Simulation summary

Within r2SCAN, Mg₃TaPd₁₂ intermetallic in P4/mmm is found to have a principal EFG component V_zz at the Ta site of -1.90 ×10²¹ V/m², an EFG asymmetry parameter η at the Ta site of 0.00, a Ta quadrupolar coupling magnitude of 146 MHz and a position of the highest-frequency peak in the tantalum NQR spectrum of 31.2 MHz.

BaAu₂SiTe₄ in I4̄2m was studied in r2SCAN+rVV10, where its principal EFG component V_zz at the Ba site equals -0.08 ×10²¹ V/m², its EFG asymmetry parameter η at the Ba site equals 0.00, its Ba quadrupolar coupling magnitude equals 0.479 MHz, its position of the highest-frequency peak in the barium NQR spectrum equals 0.240 MHz, its principal EFG component V_zz at the Si site equals 0.90 ×10²¹ V/m² and its EFG asymmetry parameter η at the Si site equals 0.00.

Within r2SCAN, Ba₂Pd₆GeB in R3̄m is found to have a principal EFG component V_zz at the Ba site of -2.73 ×10²¹ V/m², an EFG asymmetry parameter η at the Ba site of 0.00, a Ba quadrupolar coupling magnitude of 15.6 MHz, a position of the highest-frequency peak in the barium NQR spectrum of 7.79 MHz, a principal EFG component V_zz at the Pd site of -6.87 ×10²¹ V/m² and an EFG asymmetry parameter η at the Pd site of 0.25.

the francium gadolinium molybdenum oxide FrGdMo₂O₈ in P2/c was studied in r2SCAN+U, where its principal EFG component V_zz at the Fr site equals 16.2 ×10²¹ V/m², its EFG asymmetry parameter η at the Fr site equals 0.44, its principal EFG component V_zz at the Gd site equals -13.5 ×10²¹ V/m², its EFG asymmetry parameter η at the Gd site equals 0.06, its Gd quadrupolar coupling magnitude equals 415 MHz and its position of the highest-frequency peak in the gadolinium NQR spectrum equals 207 MHz.

Ta4FeAs in P4/mcc was studied in r2SCAN, where its principal EFG component V_zz at the Ta site equals -16.3 ×10²¹ V/m², its EFG asymmetry parameter η at the Ta site equals 0.99, its Ta quadrupolar coupling magnitude equals 1249 MHz, its position of the highest-frequency peak in the tantalum NQR spectrum equals 239 MHz, its principal EFG component V_zz at the Fe site equals 1.92 ×10²¹ V/m² and its EFG asymmetry parameter η at the Fe site equals 0.00.

the manganese iron aluminum boride MnFeAlB₂ in Amm2 was studied in r2SCAN, where its principal EFG component V_zz at the Mn site equals -1.34 ×10²¹ V/m², its EFG asymmetry parameter η at the Mn site equals 0.64, its Mn quadrupolar coupling magnitude equals 10.7 MHz, its position of the highest-frequency peak in the manganese NQR spectrum equals 2.99 MHz, its principal EFG component V_zz at the Fe site equals -0.64 ×10²¹ V/m² and its EFG asymmetry parameter η at the Fe site equals 0.44.

Within r2SCAN+U+rVV10, Tl2CuBrCl3 in Cmmm is found to have a principal EFG component V_zz at the Br site of -5.19 ×10²¹ V/m², an EFG asymmetry parameter η at the Br site of 0.34, a Br quadrupolar coupling magnitude of 38.7 MHz and a position of the highest-frequency peak in the bromine NQR spectrum of 19.7 MHz.

Within r2SCAN, MgHfPd3 in Cm is found to have a principal EFG component V_zz at the Mg site of 0.32 ×10²¹ V/m², an EFG asymmetry parameter η at the Mg site of 0.51, a Mg quadrupolar coupling magnitude of 1.52 MHz, a position of the highest-frequency peak in the magnesium NQR spectrum of 0.436 MHz, a principal EFG component V_zz at the Hf site of 6.87 ×10²¹ V/m² and an EFG asymmetry parameter η at the Hf site of 0.29.

Hf2Mn4Al3C3 in C2/c was studied in r2SCAN, where its principal EFG component V_zz at the Hf site equals -4.65 ×10²¹ V/m², its EFG asymmetry parameter η at the Hf site equals 0.19, its Hf quadrupolar coupling magnitude equals 379 MHz and its position of the highest-frequency peak in the hafnium NQR spectrum equals 80.9 MHz.

RuPt2Al4 in R-3m was studied in r2SCAN, where its principal EFG component V_zz at the Ru site equals -1.40 ×10²¹ V/m², its EFG asymmetry parameter η at the Ru site equals 0.00, its Ru quadrupolar coupling magnitude equals 15.5 MHz and its position of the highest-frequency peak in the ruthenium NQR spectrum equals 4.66 MHz.

Sr₂Au₃Ga₄Bi intermetallic in P4̄m2 was studied in r2SCAN, where its principal EFG component V_zz at the Sr site equals 2.67 ×10²¹ V/m², its EFG asymmetry parameter η at the Sr site equals 0.78, its Sr quadrupolar coupling magnitude equals 19.7 MHz, its position of the highest-frequency peak in the strontium NQR spectrum equals 3.11 MHz, its principal EFG component V_zz at the Bi site equals -48.5 ×10²¹ V/m² and its EFG asymmetry parameter η at the Bi site equals 0.00.

Within r2SCAN+rVV10, the sodium lutetium selenide NaLuSe₂ in R3̄m is found to have a principal EFG component V_zz at the Na site of -0.137 ×10²¹ V/m², an EFG asymmetry parameter η at the Na site of 0.00, a Na quadrupolar coupling magnitude of 0.345 MHz, a position of the highest-frequency peak in the sodium NQR spectrum of 0.172 MHz, a principal EFG component V_zz at the Lu site of 0.85 ×10²¹ V/m² and an EFG asymmetry parameter η at the Lu site of 0.00.